Simulation summary

With r²SCAN, we obtain for BaCuCrS3 (Cmcm) an average QTAIM charge of Ba of 1.46 e, an average QTAIM charge of Cu of 0.49 e, an average QTAIM charge of Cr of 1.40 e and an average QTAIM charge of S of -1.12 e.
Calculations on Sc12In3Al (P4/mmm) with r²SCAN yield an average QTAIM charge of In of -2.42 e and an average QTAIM charge of Al of -2.40 e.